First-principles data

B2GP-PLYP-D3(BJ)//ωB97X-D3(BJ) gives the gas-phase dissociative ionization e⁻ + BMe2(NCO) → BMe(NCO) + CH3⁺ + 2 e⁻ (remark: not checked against measurements) a thermodynamic threshold energy at 0 K of 14.07 eV.

RPBE ΔSCF on r2SCAN+rVV10 geometries gives an N atom (in C10H24N3W; bonded to C and W, and to Ru of the surface; one of 2 alike) of reacted W(NtBu)2(NMe2)2 (split into C10H24N3W (on Ru) and C2H6N (on Ru)) on adsorbate-free Ru (0001) facet (θ = 0.63 nm⁻²) (remark: not checked against measurements; other products may be lower) a core-level N 1s binding-energy shift (relative to N bonded to C and W in gaseous W(NtBu)2(NMe2)2, after adding the adsorbate-free surface's work function) of -0.06 eV.

HSE06 predicts that tetragonal HgPt5P (P4/mmm, #123) (structure optimized with r2SCAN) has a G/A (ballistic) across (001) of 0.386 ×10¹⁵ S/m², a G/A (ballistic) across (100) of 0.463 ×10¹⁵ S/m², a G/A (ballistic) across (110) of 0.454 ×10¹⁵ S/m², a G/A (ballistic) across (101) of 0.459 ×10¹⁵ S/m² and a G/A (ballistic) across (111) of 0.460 ×10¹⁵ S/m².

RPBE gives F interstitial at the 1/2⟨110⟩ edge dislocation in cubic nickel (Fm-3m, #225) (b = 1/2⟨110⟩, line direction ⟨112⟩, slip plane (111), defect spacing of 8.7 Å along the line) a nearest-neighbor distance of F in the bulk of 1.9 Å, a Löwdin charge of F in the bulk of -0.56 e and a Hirshfeld magnetic moment of F in the bulk of 0.09 μB.

RPBE gives ordered C-for-Si substitution (1 per 32 Si sites) in silicon (Fd-3m, #227) (I-43m Si31C simulation cell, zero net charge) a lattice constant a_avg expressed for the parent unit cell of 5.425 Å.

RPBE//rev-vdW-DF2 predicts that OSiO* → SiO* + O* on the Si-terminated tetragonal MoSi2(112) surface (remark: the surface itself rearranges) has an energy barrier for the surface reaction from the adsorbed initial state of 1.30 eV.

r2SCAN (VASP) gives P on Ge's site at the coherent twin boundary on (111) in Ge (Fd-3m) (charge 0, with its carrier, as in a heavily doped crystal) a V_rel (far from the fault) of 2.4 Å³.

RPBE + harmonic transition-state theory on rescaled r2SCAN geometries and vibrations predicts that an additional O atom in a-TaC (average over simulation cells, without tunneling correction) (remark: not checked against measurements; the glass itself settled at a site, which makes this unsure; a most stable site has a host atom moved to another place, and a lower one may have been missed; for H in metallic glasses such barriers are mostly above the measured ones; a learned potential made the glass; may be off by several orders of magnitude) has a decadic logarithm of the 25 °C diffusion constant in m²/s of -60.0, a decadic logarithm of the 100 °C diffusion constant in m²/s of -49.3 and a decadic logarithm of the 400 °C diffusion constant in m²/s of -30.3.

optB88-vdW//PBE0-D3(BJ) gives the gas-phase reaction Hhfac → CF3CCC(CF3)O + H2O (Hhfac: hexafluoroacetylacetone (enol), hfac: hexafluoroacetylacetonate) (remark: the same calculation in ωB97M-V missed its lab check on main-group barriers) an activation enthalpy ΔH‡ at 298 K, one step of 340.9 kJ/mol.

r2SCAN+rVV10 gives a slab model of the orthorhombic Pca21 Hf0.5Zr0.5O2 (100) surface (free-standing, 2 cation layers) (polar axis along c, alternating Hf and Zr planes, clean surfaces labeled by the as-cut polarization) (remark: not checked against measurements; the film left that phase as it relaxed, and what it became depends on the search) an average metal–oxygen bond distance for O bonded to 2 cations at the negatively poled surface of 2.01 Å, a ⟨q_Bader⟩ of O bound to 2 cations at the P− face of -1.27 e, an average metal–oxygen bond distance for O bonded to 3 cations at the negatively poled surface of 2.12 Å and a ⟨q_Bader⟩ of O bound to 3 cations at the P− face of -1.32 e.

transition-state theory on optB88-vdW//r2SCAN+rVV10 predicts that the reaction Mo(PhEt)2 → C16H19Mo* + H* (by C-H scission; Mo(PhEt)2 = bis(ethylbenzene)molybdenum) at a full inhibitor layer of 3-hexyne (bound by hexyne → C6H9* + ½ H2; 3.3 per nm²) on bare (110) face of molybdenum (1.54 nm² surface unit cell, gas-phase pressure of 10 Pa) (remark: not checked against measurements; a structure isn't fully relaxed; assumes that the H is carried off; with estimated vibrations) has a log10 of the net rate per site in s⁻¹ at 150 °C, ignoring competing reactions of -13.9, a log10 of the net rate per site in s⁻¹ at 250 °C, ignoring competing reactions of -11.6 and a log10 of the net rate per site in s⁻¹ at 350 °C, ignoring competing reactions of -10.1.

HSE06 gives Hf on Si's site next to interstitial H in alpha-quartz SiO2 (P3221) (charge 0, spin 1/2, about C1 symmetry, nucleus: O with 2 Si at 1.61 Å, 2.46 Å from the atom with the most spin) (remark: this charge is never the stable one) a ¹⁷O HFC principal value Aii (lowest in magnitude) of -13.2 MHz, a ¹⁷O HFC principal value Aii (second largest in magnitude) of -13.2 MHz, a largest-magnitude principal value of the ¹⁷O hyperfine tensor of -21.7 MHz and a core spin-polarisation contribution to A_iso(¹⁷O) of 1.75 MHz.

r2SCAN+rVV10 gives freestanding 1T-SnSe2 monolayer with one Ti adatom (remark: depends on the cell's size; the same atoms are lower as another defect; not checked against measurements) a binding energy of the free neutral atom to the sheet (positive if bound) of 5.68 eV.

B3LYP-D4/C-PCM predicts that the intermediate in the aqueous cleavage of the Si-O bond of SiH-O at a corner of the cage Si4O6, whose other corners bear H (a cluster model of hydrogen silsesquioxane) by F⁻ (3 further explicit waters, etchant at 1 mol/L, associative path; at this point: adduct) has a silicon–oxygen separation along the bond to the leaving group of 1.872 Å, a length of the new Si-F bond of 1.707 Å and a new bond–leaving group bond angle of 174 °.

harmonic transition-state theory on RPBE//rev-vdW-DF2 gives the H-transfer step from adsorbed SiH3CH3 to the W(110) surface, SiH3CH3* → SiH2CH3* + H* (remark: it probably has a faster way to split) a log10 kf(200 °C) in s⁻¹ of 12.7, a log10 kf(300 °C) in s⁻¹ of 12.8, a log10 kf(400 °C) in s⁻¹ of 12.8, a log10 of the reverse reaction rate per site in s⁻¹ at unit coverages and 300 °C of 9.6 and a base-10 logarithm of the reactive sticking coefficient at 300 °C of 0.0.

transition-state theory on optB88-vdW//r2SCAN+rVV10 gives the reaction [C4H10N]* + Ru(tmm)(CO)3 → [C4H10N]Ru(tmm)(CO)2* + CO (Ru(tmm)(CO)3 = tricarbonyl(trimethylenemethane)ruthenium) at a full inhibitor layer of butylamine (bound by BuNH2 → C4H10N* + ½ H2; 5.6 per nm²), less one molecule per cell, on bare TiN(100) slab (1.78 nm² surface unit cell, gas-phase pressure of 10 Pa) (remark: not checked against measurements; a higher saddle may lie on the way; a spectator ligand has slipped on or left its metal; an unconfirmed saddle; its electronic state is in doubt; the separated products may be too high; with estimated vibrations) a log10 of the net rate per site in s⁻¹ at 150 °C, ignoring competing reactions of -21.2, a log10 of the net rate per site in s⁻¹ at 250 °C, ignoring competing reactions of -17.6 and a log10 of the net rate per site in s⁻¹ at 350 °C, ignoring competing reactions of -15.2.

ωB97M-V//ωB97X-D3(BJ) gives the gas-phase dissociation InMe3(py)⁺ → InMe2(py) + CH3⁺ (py: pyridine) (remark: not checked against measurements) an energy change on dissociation at 0 K of 5.42 eV.

r²SCAN gives an In atom (bonded to 5 O; to 6 O without the defect; 3.82 Å from the defect) at an O vacancy (charge +2; the missing O was bonded to 2 In and 1 Ga; nearest metals Ga at 2.1 Å, In at 2.4 Å, In at 2.8 Å, Ga at 3.5 Å and In at 3.8 Å) in amorphous phase of InGaZnO4 (270 K/ps quench) (remark: not checked against measurements; a learned potential made the glass; includes a lasting rearrangement of the glass; without the cell's charged background, about 0.2 eV higher per unit of positive charge; with the core hole its sign may differ) a ΔEB(In 1s, initial state) with respect to the pristine-film In average of 0.49 eV and a change in the atom's initial-state In 1s binding energy on introducing the defect of 0.32 eV.

DD-r2SCAN predicts that substitutional Ga on the Si site in beta-silicon nitride (total spin moment of 1 μB in the 0 charge state and 0 μB in the -1 charge state) (remark: from an extrapolated curve; such values missed their lab check) has an energy released on relaxing charge state 0 from the equilibrium geometry of charge state -1 to its own of 0.84 eV and a Huang–Rhys factor on the q = 0 potential energy surface, starting from the q = -1 structure of 13.

r2SCAN ΔSCF gives an In atom (with a share of the trapped electrons; neighbours O at 2.07, 2.20 and 2.41 Å; H at 2.19 Å; nearest metal Zn at 2.61 Å; 2.18 Å from the defect) at an O vacancy holding one H (charge -1; as H on metal; the missing O was bonded to 1 In, 1 Ga and 1 Zn; nearest metals Ga at 1.6 Å, In at 2.2 Å, Zn at 2.9 Å, In at 3.3 Å and In at 3.5 Å) in amorphous In-Ga-Zn oxide (In:Ga:Zn = 5:1:6) (remark: not checked against measurements; a learned potential made the glass; it may ionize in a larger cell; metals trap two of the electrons, and in HSE06 such forms are almost never as stable as charge +1; without the cell's charged background, about 0.2 eV higher per unit of positive charge) a ΔBE(In 3d) relative to the In mean in the defect-free film of -0.46 eV.

rev-vdW-DF2 gives the reaction Ta(HBr)N* → TaN* + HBr* on N-terminated ε-TaN(10-11) (remark: further bonds break past the saddle) a d(Ta–Br) at the transition state for the bond being cleaved of 3.81 Å, an abs(ν_imag) at the TS, rigid slab of 37 cm⁻¹, a net Bader charge of the adsorbate at the transition state of -0.13 e and a ZPE difference between transition state and initial state of -0.03 eV.

rev-vdW-DF2 with spin-orbit coupling gives the AcBbA BcCaB structure of bilayer α-In2Se3 with octahedral sides out and tetrahedral sides in (biaxial strain ε = +1%, site order: bottom to top, uppercase = anion) (remark: not checked against measurements; a layer's own planes slip at some shifts, so it may keep its form only by symmetry) a calculated band gap of 0.43 eV.

r2SCAN-D4//ωB97X-D3(BJ) gives the gas-phase dissociative ionization e⁻ + C5Me5H → C10H15⁺ (SMILES [CH2]C1=C(C)C(C)C(C)=C1C) + H + 2 e⁻ (parent molecule: pentamethylcyclopentadiene) a thermodynamic threshold energy at 0 K of 10.09 eV.

HSE06 on r2SCAN geometries gives an O atom (bonded to 2 In and 1 Ga at 1.79 to 2.13 Å) in amorphous indium-gallium oxide (1:5 In:Ga) (melt-quench model no. 2, without defects) (remark: such values missed their lab check; a learned potential made the glass) a ¹⁷O quadrupolar coupling constant C_Q of 5.13 MHz.